Simulation summary

Compound, Space group, System, Method, Remark, Result
ZnBe2S3, "Fdd2, No. 43", "S-on-Zn antisite (S_Zn), growth conditions giving the lowest defect formation energy", r2SCAN with HSE06 band edges, -, defect formation energy at the valence band maximum (q = +2) 1.40 eV; defect formation energy at the valence band maximum (q = +1) 1.70 eV; defect formation energy at the valence band maximum (q = 0) 2.69 eV; defect formation energy at the valence band maximum (q = -1) 5.01 eV; defect formation energy at the valence band maximum (q = -2) 7.42 eV
CdZn4Se5, "I-4m2, No. 119", "Li replacing Cd (Li_Cd), growth conditions giving the lowest defect formation energy", r2SCAN with HSE06 band edges, further charges may be stable, defect formation energy at the valence band maximum (q = +1) 1.23 eV; defect formation energy at the valence band maximum (q = 0) 0.81 eV; defect formation energy at the valence band maximum (q = -1) 0.97 eV
C6H11N3, C2/c, "H vacancy, site 8f at 0.25 0.42 0.23", HSE, -, (+1/0) charge transition level above the VBM 2.25 eV; (+1/0) charge transition level below the CBM 3.12 eV; (0/-1) charge transition level above the VBM 4.35 eV; (0/-1) charge transition level below the CBM 1.02 eV
K2Na2IrO4, "P2_1/c, No. 14", "(10-2)-oriented surface, top layer K, then Na, from the bulk band edges", r²SCAN, -, CBM depth below vacuum 1.42 eV
baddeleyite-type hafnium(IV) oxide, -, Ca–Ca defect pair (Ca_Hf–Ca_Hf), HSE, -, "Eb (Fermi level in the middle of the gap, isolated defects minus complex) -0.77 eV; Eb (Fermi level at the conduction band minimum, isolated defects minus complex) -0.77 eV"
scheelite calcium wolframate, -, La replacing Ca (La_Ca), HSE, further charges may be stable, (+1/0) charge transition level above the VBM 4.94 eV; (+1/0) charge transition level below the CBM 0.74 eV
aluminium nitride, -, Be–Y defect pair (Be_Al–Y_Al), HSE, -, total magnetic moment in charge state 0 1 Bohr magnetons; total magnetic moment in charge state -1 0 Bohr magnetons
dolomite (calcium magnesium dicarbonate), -, Ca vacancy (V_Ca), r2SCAN with HSE06 band edges, -, full width at half maximum of the emission band at room temperature for electron capture at charge -1 0.91 eV
In(TeO3)Cl, "P2_1/c, No. 14", "neutral In vacancy (V_In), in the indium-rich limit", r2SCAN+rVV10, -, formation energy E_f 8.50 eV
rutile germanium(IV) oxide, "P4_2/mnm, No. 136", F–vacancy defect pair (F_O–V_O), r²SCAN, -, "relative energy of the most stable configuration found at 3.76 Å separation (q = +3, closest pair set to zero) 0.54 eV; relative energy of the most stable configuration found at 3.82 Å separation (q = +3, closest pair set to zero) 0.81 eV; relative energy of the most stable configuration found at 4.3 Å separation (q = +3, closest pair set to zero) -0.04 eV; relative energy of the most stable configuration found at 4.41 Å separation (q = +3, closest pair set to zero) -0.07 eV"
wurtzite beryllium monoxide, -, Be vacancy (V_Be), HSE, -, (+1/0) charge transition level above the VBM 1.19 eV; (+1/0) charge transition level below the CBM 8.38 eV; (0/-1) charge transition level above the VBM 1.77 eV; (0/-1) charge transition level below the CBM 7.80 eV; (-1/-2) charge transition level above the VBM 2.38 eV; (-1/-2) charge transition level below the CBM 7.19 eV
AgAl3As2Te2, "P-4m2, No. 115", "Te-on-As antisite (Te_As), growth conditions giving the lowest defect formation energy", r2SCAN+rVV10 with HSE06 band edges, -, defect formation energy at the valence band maximum (q = +1) -0.07 eV; defect formation energy at the valence band maximum (q = -1) 2.65 eV